wurtzite cadmium selenide [P63mc, #186], substitutional Ti impurity at the Cd site / DD-RSH-CAM / zero-phonon line for hole capture in charge state 0: 1.53 eV / relaxation energy E_rel (hole capture, initial charge 0): 0.39 eV / average phonon energy for hole capture in charge state 0: 23 meV / vertical emission energy for radiative hole capture by the 0 state: 1.14 eV / emission linewidth at room temperature for hole capture by the 0 charge state: 0.35 eV
delafossite CuRhO2 [R-3m], interstitial Rh / r²SCAN with HSE06 band edges / zero-phonon line for hole capture in charge state 0: 1.15 eV / relaxation energy E_rel (hole capture, initial charge 0): 0.03 eV / vertical emission energy for radiative hole capture by the 0 state: 1.12 eV / emission linewidth at room temperature for hole capture by the 0 charge state: 0.10 eV
cubic cadmium(II) sulfide [F-43m, #216], Cr at an interstitial site / DD-RSH-CAM (remark: further charges may be stable) / zero-phonon line for hole capture in charge state +1: 1.77 eV / relaxation energy E_rel (hole capture, initial charge +1): 0.56 eV / average phonon energy for hole capture in charge state +1: 31 meV / vertical emission energy for radiative hole capture by the +1 state: 1.20 eV / emission linewidth at room temperature for hole capture by the +1 charge state: 0.42 eV
ZnO [P63mc], V on Zn's site, site 2b at 1/3 2/3 0.83 / r²SCAN with HSE06 band edges (remark: further charges may be stable) / ZPL energy for electron capture by the +3 charge state: 1.30 eV / classical CC-diagram barrier to nonradiative electron trapping by a defect of charge +3: 0.04 eV
Ba2OSe [Pmn21, #31], O interstitial / r²SCAN+rVV10 with HSE06 band edges (remark: further charges may be stable) / ZPL energy for electron capture by the -1 charge state: 1.42 eV
Bi2O6S [C2/c, #15], substitutional C impurity at the O site, on the 8f position with (x, y, z) = (0.09, 0.36, 0.78) / r²SCAN with HSE06 band edges (remark: further charges may be stable) / ZPL energy for electron capture by the -1 charge state: 2.05 eV / relaxation energy for electron capture in charge state -1: 1.04 eV / mean phonon energy of the q → q − 1 electron-capture transition with q = -1: 59 meV / S (Huang–Rhys, lower bound) for e⁻ capture at q = -1: 17.6 / classical CC-diagram barrier to nonradiative electron trapping by a defect of charge -1: 0.24 eV / PL peak position for radiative electron capture by the -1 charge state: 1.01 eV
Mg2O3Zn [Cmc21, #36], O interstitial / r²SCAN with HSE06 band edges (remark: further charges may be stable) / zero-phonon line for hole capture in charge state -2: 3.39 eV / relaxation energy E_rel (hole capture, initial charge -2): 0.75 eV / average phonon energy for hole capture in charge state -2: 61 meV / Huang–Rhys factor S (lower bound, hole capture, q = -2): 12.3 / classical barrier for nonradiative hole capture in charge state -2: 2.33 eV / vertical emission energy for radiative hole capture by the -2 state: 2.64 eV
Hg2P2O7·2H2O [P-1, #2], H-site vacancy, Wyckoff site 2i, x = 0.42, y = 0.96, z = 0.25 / r²SCAN with HSE06 band edges / ZPL energy for electron capture by the 0 charge state: 2.02 eV / relaxation energy for electron capture in charge state 0: 1.41 eV / mean phonon energy of the q → q − 1 electron-capture transition with q = 0: 75 meV / classical CC-diagram barrier to nonradiative electron trapping by a defect of charge 0: 0.07 eV
BeCdTe2 [I-42d, #122], Te interstitial / r²SCAN+rVV10 with HSE06 band edges / zero-phonon line for hole capture in charge state -2: 1.87 eV / relaxation energy E_rel (hole capture, initial charge -2): 0.52 eV / vertical emission energy for radiative hole capture by the -2 state: 1.35 eV
B-Nb2O5 [C2/c], Nb vacancy / r²SCAN with HSE06 band edges / ZPL energy for electron capture by the +2 charge state: 2.52 eV / relaxation energy for electron capture in charge state +2: 1.22 eV / mean phonon energy of the q → q − 1 electron-capture transition with q = +2: 64 meV / S (Huang–Rhys, lower bound) for e⁻ capture at q = +2: 19.0 / classical CC-diagram barrier to nonradiative electron trapping by a defect of charge +2: 0.35 eV / PL peak position for radiative electron capture by the +2 charge state: 1.30 eV
barium nitride hydride [R-3m, #166], substitutional Fe impurity at the Ba site / r²SCAN with HSE06 band edges / ZPL energy for electron capture by the +4 charge state: 1.05 eV / relaxation energy for electron capture in charge state +4: 0.56 eV / mean phonon energy of the q → q − 1 electron-capture transition with q = +4: 72 meV / S (Huang–Rhys, lower bound) for e⁻ capture at q = +4: 7.8 / classical CC-diagram barrier to nonradiative electron trapping by a defect of charge +4: 0.11 eV
Nb2O8ZnZr [P2, #3], substitutional vanadium impurity at the Zr site / r²SCAN with HSE06 band edges / zero-phonon line for hole capture in charge state 0: 2.44 eV / relaxation energy E_rel (hole capture, initial charge 0): 0.80 eV / average phonon energy for hole capture in charge state 0: 78 meV / Huang–Rhys factor S (lower bound, hole capture, q = 0): 10.3 / classical barrier for nonradiative hole capture in charge state 0: 0.83 eV / vertical emission energy for radiative hole capture by the 0 state: 1.63 eV
indium gallium zinc oxide [R3m, #160], substitutional Cr impurity at the Zn site / HSE06 (remark: further charges may be stable) / zero-phonon line for hole capture in charge state +1: 1.95 eV / relaxation energy E_rel (hole capture, initial charge +1): 1.29 eV / average phonon energy for hole capture in charge state +1: 66 meV / Huang–Rhys factor S (lower bound, hole capture, q = +1): 19.5 / classical barrier for nonradiative hole capture in charge state +1: 0.08 eV
Hf(HPO4)2·H2O [P21/c], H vacancy, site 4e at 0.33 0.77 0.33 / r²SCAN+rVV10 with HSE06 band edges / ZPL energy for electron capture by the 0 charge state: 5.34 eV / relaxation energy for electron capture in charge state 0: 1.53 eV / mean phonon energy of the q → q − 1 electron-capture transition with q = 0: 113 meV / classical CC-diagram barrier to nonradiative electron trapping by a defect of charge 0: 2.37 eV / PL peak position for radiative electron capture by the 0 charge state: 3.81 eV / emission FWHM at room temperature for electron capture in charge state 0: 0.99 eV
tetragonal perovskite lead titanium oxide, O-site vacancy, 1b site (0.5, 0.5, 0.84) / DD-RSH-CAM (remark: further charges may be stable) / zero-phonon line for hole capture in charge state +1: 2.43 eV / classical barrier for nonradiative hole capture in charge state +1: 0.24 eV / vertical emission energy for radiative hole capture by the +1 state: 1.13 eV
Ag2VO2(AsO4) [P-1], interstitial As / r²SCAN with HSE06 band edges (remark: further charges may be stable) / zero-phonon line for hole capture in charge state +1: 1.74 eV / relaxation energy E_rel (hole capture, initial charge +1): 0.86 eV / vertical emission energy for radiative hole capture by the +1 state: 0.88 eV
hafnium dioxide [Pca21, #29], substitutional Bi impurity at the Hf site / r²SCAN with HSE06 band edges (remark: further charges may be stable) / ZPL energy for electron capture by the +1 charge state: 3.97 eV / relaxation energy for electron capture in charge state +1: 1.02 eV / mean phonon energy of the q → q − 1 electron-capture transition with q = +1: 75 meV / S (Huang–Rhys, lower bound) for e⁻ capture at q = +1: 13.6 / classical CC-diagram barrier to nonradiative electron trapping by a defect of charge +1: 2.13 eV / PL peak position for radiative electron capture by the +1 charge state: 2.95 eV
beta-silicon nitride, substitutional Gd impurity at the Si site / HSE06 / ZPL energy for electron capture by the 0 charge state: 4.87 eV / relaxation energy for electron capture in charge state 0: 1.80 eV / PL peak position for radiative electron capture by the 0 charge state: 3.07 eV / emission FWHM at room temperature for electron capture in charge state 0: 0.89 eV
ordered CaHf0.5Zr0.5O3 [P21/c, #14], substitutional Nb impurity at the Hf site / r²SCAN with HSE06 band edges (remark: further charges may be stable) / zero-phonon line for hole capture in charge state 0: 4.57 eV / relaxation energy E_rel (hole capture, initial charge 0): 1.01 eV / average phonon energy for hole capture in charge state 0: 83 meV / vertical emission energy for radiative hole capture by the 0 state: 3.56 eV / emission linewidth at room temperature for hole capture by the 0 charge state: 0.71 eV
tetragonal diarsenic pentoxide, substitutional W impurity at the As site, position 4a, x/a = 0.1, y/b = 0.1, z/c = 0 / r²SCAN with HSE06 band edges (remark: further charges may be stable) / zero-phonon line for hole capture in charge state 0: 2.85 eV / relaxation energy E_rel (hole capture, initial charge 0): 0.79 eV / average phonon energy for hole capture in charge state 0: 92 meV / Huang–Rhys factor S (lower bound, hole capture, q = 0): 8.6 / classical barrier for nonradiative hole capture in charge state 0: 1.34 eV / vertical emission energy for radiative hole capture by the 0 state: 2.06 eV
Mg3Nb2O8 [Cmce], W on Nb's site / r²SCAN with HSE06 band edges / zero-phonon line for hole capture in charge state 0: 4.53 eV / relaxation energy E_rel (hole capture, initial charge 0): 1.40 eV / average phonon energy for hole capture in charge state 0: 73 meV / Huang–Rhys factor S (lower bound, hole capture, q = 0): 19.1 / classical barrier for nonradiative hole capture in charge state 0: 1.75 eV / vertical emission energy for radiative hole capture by the 0 state: 3.13 eV
Hf3N2O3 [Cm, #8], substitutional Nb impurity at the Hf site, position 2a, x/a = 0.73, y/b = 0, z/c = 0.88 / r²SCAN with HSE06 band edges (remark: further charges may be stable) / zero-phonon line for hole capture in charge state 0: 3.34 eV / relaxation energy E_rel (hole capture, initial charge 0): 0.76 eV / average phonon energy for hole capture in charge state 0: 77 meV / Huang–Rhys factor S (lower bound, hole capture, q = 0): 9.9 / classical barrier for nonradiative hole capture in charge state 0: 2.18 eV / vertical emission energy for radiative hole capture by the 0 state: 2.58 eV
gallium(III) arsenide, substitutional C impurity at the Ga site / HSE06 / zero-phonon line for hole capture in charge state 0: 1.02 eV / relaxation energy E_rel (hole capture, initial charge 0): 0.15 eV / average phonon energy for hole capture in charge state 0: 26 meV / vertical emission energy for radiative hole capture by the 0 state: 0.87 eV / emission linewidth at room temperature for hole capture by the 0 charge state: 0.22 eV
Nb2O14S3 [Pna21, #33], substitutional W impurity at the Nb site, position 4a, x/a = 0.06, y/b = 0.12, z/c = 0 / r²SCAN with HSE06 band edges / zero-phonon line for hole capture in charge state 0: 3.06 eV / relaxation energy E_rel (hole capture, initial charge 0): 1.09 eV / average phonon energy for hole capture in charge state 0: 101 meV / Huang–Rhys factor S (lower bound, hole capture, q = 0): 10.8 / classical barrier for nonradiative hole capture in charge state 0: 0.89 eV / vertical emission energy for radiative hole capture by the 0 state: 1.97 eV